Calculated properties

DFT-r2SCAN gives ordered ZnAl₀.₅In₁.₅SiN₄ (C2, #5) a ΔE_mix vs. I-42m ZnAl₂SiN₄ and I-42m ZnIn₂SiN₄ of 14.08 meV/atom.
DFT-r2SCAN predicts that ZnAlInSiN₄ (I-4, #82) has a ΔE_mix vs. I-42m ZnAl₂SiN₄ and I-42m ZnIn₂SiN₄ of -4.797 meV/atom.